Simulation summary

Within DFT-r2SCAN, Ge on Al's site next to interstitial H in alpha-Al2O3 (R-3c) (charge -2, C3 symmetry, atom: the defect's H, with 1 Ge and 1 Al as neighbours) is found to have a Ge-H-Al angle of 180 °.